Simulation summary

| Crystal | Method | Remark | Result |
|---|---|---|---|
| diffusion of silicon along the Σ3 (111)[1-10] symmetrical tilt grain boundary in face-centered cubic copper | RPBE | the same calculation in r2SCAN missed its lab check | activation energy including any defect formation (along [1-10]) 1.53 eV; activation energy including any defect formation (along [11-2]) 1.53 eV; activation energy in the easiest direction minus the bulk's -0.03 eV; activation energy in the easiest direction minus the bulk's, plus the segregation energy -0.04 eV |
| Co diffusion along the Σ7 (0001) twist grain boundary in hcp Ru | DFT-PBEsol | the same calculation in r2SCAN missed its lab check | activation energy including any defect formation (along [3-1-20]) 3.76 eV; activation energy including any defect formation (along [-15-40]) 3.76 eV; activation energy in the easiest direction minus the bulk's -1.43 eV; activation energy in the easiest direction minus the bulk's, plus the segregation energy -1.62 eV |
| migration of W atoms along the symmetric Σ7 [-111] tilt grain boundary on the (321) plane in fcc Rh | RPBE | the same calculation in r2SCAN missed its lab check | activation energy including any defect formation (along [-111]) 1.91 eV; activation energy including any defect formation (along [1-45]) 1.91 eV; activation energy in the easiest direction minus the bulk's -1.99 eV; activation energy in the easiest direction minus the bulk's, plus the segregation energy -2.02 eV |
| grain boundary diffusion of Zn in bcc Mo along the Σ3(112)[1-10] symmetric tilt boundary | DFT-r2SCAN | this method missed its lab check | activation energy including any defect formation (along [1-10]) 4.09 eV; activation energy including any defect formation (along [11-1]) 3.89 eV; activation energy in the easiest direction minus the bulk's -0.47 eV; activation energy in the easiest direction minus the bulk's, plus the segregation energy -0.67 eV |